First-principles data

- Mo4Si2CN [P-3m1]: optB86b-vdW volume 12.6 Å³/atom
- orthorhombic Zr₂TiPd₂In₃ [Amm2, No. 38]: PET-OMat-S (machine-learned potential) volume 20.1 Å³/atom